Calculations on a Ga atom (bonded to 4 O; 3.99 Å from the defect) at an O vacancy holding two H (charge 0; as two H on metals; the missing O was bonded to 2 Ga and 2 Zn; nearest metals Zn at 1.7 Å, Ga at 2.0 Å, Ga at 2.2 Å, Zn at 2.4 Å and Zn at 3.5 Å) in amorphous Ga-Zn-O with Ga:Zn = 2:1 with DFT (r2SCAN) (remark: not checked against measurements; a learned potential made the glass; with the core hole its sign may differ) yield a Ga 1s BE shift (initial state only) vs. mean Ga BE of the defect-free film of 0.22 eV and a Ga 1s binding energy shift without final-state effects, relative to the same atom in the absence of the defect of -0.06 eV.

With DFT (r2SCAN), we obtain for a Ga atom (bonded to 4 O; 3.79 Å from the defect) at interstitial H (charge -1; as H on metal; nearest metals Ga at 1.6 Å, Ga at 2.7 Å, Ga at 3.2 Å, Ga at 3.2 Å and Zn at 3.4 Å) in amorphous Ga-Zn-O with Ga:Zn = 5:1 (remark: not checked against measurements; a learned potential made the glass; usually not the lowest form at this charge; includes a lasting rearrangement of the glass; without the cell's charged background, about 0.2 eV higher per unit of positive charge; with the core hole its sign may differ) a Ga 1s BE shift (initial state only) vs. mean Ga BE of the defect-free film of 0.03 eV and a Ga 1s binding energy shift without final-state effects, relative to the same atom in the absence of the defect of -0.24 eV.